Computed values

triclinic Cr2MnSe4 [P-1, No. 2] by PBEsol+DMFT -> largest screened d-shell local moment in the paramagnetic phase 4.550 μB, maximum equal-time d-shell moment 4.604 μB
Ba2CuAgF12 [C2/m] by PBEsol+DMFT -> largest screened d-shell local moment in the paramagnetic phase 1.549 μB, maximum equal-time d-shell moment 1.642 μB
cubic FeSi [Pm-3m, No. 221] by PBEsol+DMFT -> largest screened d-shell local moment in the paramagnetic phase 0.118 μB, maximum equal-time d-shell moment 1.553 μB, quasi-particle mass in units of the bare band mass 1.298
Cu4MnSi2S7 [P1] by PBEsol+DMFT -> largest screened d-shell local moment in the paramagnetic phase 4.756 μB, maximum equal-time d-shell moment 4.783 μB
trigonal Ba3CoO9Ta2 [P-3m1, No. 164], neutral missing O atom (V_{O}) (next to 2 Ta), 30-atom supercell by PBEsol+DMFT -> largest screened d-shell local moment in the paramagnetic phase 2.867 μB, maximum equal-time d-shell moment 2.900 μB
tetragonal Cu2GaMn [P4/mmm, No. 123] by PBEsol+DMFT -> largest screened d-shell local moment in the paramagnetic phase 3.040 μB, maximum equal-time d-shell moment 3.287 μB
monoclinic NbSe4Zr [P2/m, No. 10], 2D sheet, 2L by PBEsol+DMFT -> largest screened d-shell local moment in the paramagnetic phase 0.221 μB, maximum equal-time d-shell moment 1.704 μB, quasi-particle mass in units of the bare band mass 1.115
alpha-AgAlO2, Ni incorporated on the Al sublattice (Ni_{Al}), 1 in every 7 substituted by PBEsol+DMFT -> largest screened d-shell local moment in the paramagnetic phase 1.539 μB, maximum equal-time d-shell moment 1.709 μB
tetragonal AlFe2Hf [P4/mmm, No. 123] by PBEsol+DMFT -> largest screened d-shell local moment in the paramagnetic phase 0.443 μB, maximum equal-time d-shell moment 1.717 μB
trigonal C3Cr2N3Ti4 [P3m1, No. 156] by PBEsol+DMFT -> largest screened d-shell local moment in the paramagnetic phase 2.427 μB, maximum equal-time d-shell moment 2.784 μB
L10 FeNi [P4/mmm, No. 123], Pd incorporated on the Fe sublattice (Pd_{Fe}), 12.5% Pd substitution by PBEsol+DMFT -> largest screened d-shell local moment in the paramagnetic phase 2.293 μB, maximum equal-time d-shell moment 2.612 μB
hexagonal LaNiP [P63/mmc, No. 194], Zn incorporated on the Ni sublattice (Zn_{Ni}), 1 in every 12 substituted by PBEsol+DMFT -> largest screened d-shell local moment in the paramagnetic phase 0.055 μB, maximum equal-time d-shell moment 0.998 μB
ScAlNb2O8 [Cm] by PBEsol+DMFT -> largest screened d-shell local moment in the paramagnetic phase 0.070 μB, maximum equal-time d-shell moment 1.371 μB
TiGeTe6 [C2/m], sheet, 1 layer by PBEsol+DMFT -> largest screened d-shell local moment in the paramagnetic phase 0.036 μB, maximum equal-time d-shell moment 1.571 μB
tetragonal AlAs3Ni12 [P4/mmm, No. 123] by PBEsol+DMFT -> largest screened d-shell local moment in the paramagnetic phase 0.111 μB, maximum equal-time d-shell moment 1.007 μB
tetragonal FeMn2Ni2Pd (110) surface [P4mm, No. 99], 3.9 Å slab by PBEsol+DMFT -> largest screened d-shell local moment in the paramagnetic phase 4.057 μB, maximum equal-time d-shell moment 4.121 μB
Ni4Au2CuAg2 [C2/m] by PBEsol+DMFT -> largest screened d-shell local moment in the paramagnetic phase 0.442 μB, maximum equal-time d-shell moment 1.012 μB, quasi-particle mass in units of the bare band mass 2.694
zinc-blende GaN, Cr incorporated on the Ga sublattice (Cr_{Ga}), 12.5% Cr substitution by PBEsol+DMFT -> largest screened d-shell local moment in the paramagnetic phase 2.844 μB, maximum equal-time d-shell moment 3.053 μB
rhombohedral Co6Ru [R-3m, No. 166], Ni incorporated on the Ru sublattice (Ni_{Ru}), 25% Ni substitution by PBEsol+DMFT -> largest screened d-shell local moment in the paramagnetic phase 0.717 μB, maximum equal-time d-shell moment 1.610 μB
cubic perovskite BaNbO3 [Pm-3m], Ge substituting for Nb, 25% Ge by PBEsol+DMFT -> largest screened d-shell local moment in the paramagnetic phase 0.343 μB, maximum equal-time d-shell moment 1.500 μB
MnCr2GeSe6 [R3], neutral Cr vacancy (site 1 of 2), 30-atom cell by PBEsol+DMFT -> largest screened d-shell local moment in the paramagnetic phase 3.991 μB, maximum equal-time d-shell moment 4.100 μB
hexagonal Fe3Hf2Sn [P63/mmc, No. 194] by PBEsol+DMFT -> largest screened d-shell local moment in the paramagnetic phase 1.208 μB, maximum equal-time d-shell moment 2.096 μB
MnFeCo2Ni4 [P-4m2] by PBEsol+DMFT -> largest screened d-shell local moment in the paramagnetic phase 3.368 μB, maximum equal-time d-shell moment 3.572 μB
tetragonal In3Ti (100) surface [I4/mmm, No. 139], 4.2 Å slab by PBEsol+DMFT -> largest screened d-shell local moment in the paramagnetic phase 0.800 μB, maximum equal-time d-shell moment 1.859 μB, quasi-particle mass in units of the bare band mass 1.465
MnCu4In [P63mc] by PBEsol+DMFT -> largest screened d-shell local moment in the paramagnetic phase 3.677 μB, maximum equal-time d-shell moment 3.783 μB
monoclinic B12HfTa8V [C2/m, No. 12] by PBEsol+DMFT -> largest screened d-shell local moment in the paramagnetic phase 0.213 μB, maximum equal-time d-shell moment 1.798 μB, quasi-particle mass in units of the bare band mass 1.069
trigonal Ga2GeMn2 (10-10) surface [P-3m1, No. 164], 3.5 Å slab by PBEsol+DMFT -> largest screened d-shell local moment in the paramagnetic phase 3.226 μB, maximum equal-time d-shell moment 3.428 μB
rhombohedral Co3GaMg2 [R-3m, No. 166] by PBEsol+DMFT -> largest screened d-shell local moment in the paramagnetic phase 0.715 μB, maximum equal-time d-shell moment 1.507 μB
CoO2Pd delafossite by PBEsol+DMFT -> largest screened d-shell local moment in the paramagnetic phase 0.090 μB, maximum equal-time d-shell moment 1.031 μB
tetragonal B2FeMnSc [I-4m2, No. 119] by PBEsol+DMFT -> largest screened d-shell local moment in the paramagnetic phase 1.170 μB, maximum equal-time d-shell moment 2.215 μB
tetragonal Fe4RhZr5 (110) surface [P4/mmm, No. 123], 4.5 Å slab by PBEsol+DMFT -> largest screened d-shell local moment in the paramagnetic phase 1.020 μB, maximum equal-time d-shell moment 2.009 μB, quasi-particle mass in units of the bare band mass 1.815
VAu8 [I4/mmm], (110) surface, 18.5 Å film by PBEsol+DMFT (remark: not the ground state) -> largest screened d-shell local moment in the paramagnetic phase 3.177 μB, maximum equal-time d-shell moment 3.369 μB